Calculated properties

Q: What does DFT-PBEsol give for FrCsH2O2 (space group Cm)?
A: The Θ_D (elastic) is 172.1 K.

Q: What does DFT-HSE06 give for a Te-on-vanadium substitution (Te_{V}) in LuVO4 (space group C2/c) (1 in 4)?
A: The cell parameter a is 5.054 angstrom, the cell length c is 11.03 angstrom, the average bond length at the dopant site (4 nearest neighbors) is 1.909 angstrom and the change in average atomic volume is 3.110 %.

Q: What does DFT (LDA) give for a Ge-on-Ga substitution (GeGa) (site 3 of 4) in InGa4P4As (space group Imm2) (1 in 12) (remark: doubtful: it includes the strain energy of another functional's geometry)?
A: The substitutional energy is 1.51 eV.

Task: estimate the BLYP+D3(BJ) result for a (11-20)-oriented B5P2AsSb2 surface (space group R3m) (6.9 Å film) (remark: doubtful: it includes the strain energy of another functional's geometry).
Answer: surface energy per unit area 1.57 J m⁻²

Task: estimate the AM05 result for ZnSnBiSb (space group Cc).
Answer: density of states within about 0.4 eV of the Fermi energy 0.090 states/eV per atom

Task: estimate the DFT-HSE06 result for a neutral U vacancy in USbTe (space group P4/nmm) (24-atom cell) (remark: doubtful).
Answer: cell spin magnetic moment 15.43 μB

Task: estimate the DFT-HSE06 result for MgCdTe2 (space group Fdd2).
Answer: hole conductivity effective mass (directional harmonic mean) 0.336 m0

Q: What does DFT-r2SCAN give for the (001) surface of MgSc3In (space group Cmcm) (4.6 Å film)?
A: The surface energy per unit area is 1.17 J m⁻².

Q: What does r2SCAN+rVV10 give for a Pb-on-Al substitution (PbAl) in LuAlO3 (space group Imma) (1 in 8)?
A: The substitutional energy is 10.03 eV.

Task: estimate the OFR2 result for a neutral vanadium vacancy (Vac_{V}) in TiV2 (space group Fd-3m) (24-atom cell, Ti-rich).
Answer: energy of formation 1.00 eV

Q: What does DFT-PBEsol give for Zr5ScSn2 (space group I4/mmm)?
A: The ΔH_f is -0.44 eV/atom.

Task: estimate the DFT-PBEsol result for InAl2AsSb2 (space group Cm).
Answer: V/N 28.8 Å³ per atom

Task: estimate the DFT-r2SCAN result for a (11-20)-oriented TiVInC surface (space group P63mc) (6.1 Å film).
Answer: work function Φ 3.68 eV

Q: What does DFT-HSE06 give for a (001)-oriented BiBO3 surface (space group P21/c) (7.9 Å film)?
A: The electron affinity χ is 1.93 eV.

Q: What does DFT-r2SCAN give for an ultrathin sheet of MnAsS4 (space group C2/m) (1 layer)?
A: The density of states within about 0.2 eV of the Fermi energy is 0.165 states/eV per atom, the spin polarization ratio near the Fermi energy is 0.51 % and the largest single-site spin moment (m_max) is 2.790 μB.

Q: What does DFT-r2SCAN give for a Ni-on-Co substitution (NiCo) in YTi2Co2 (space group I4/mmm) (1 in 10)?
A: The substitutional energy is -0.36 eV.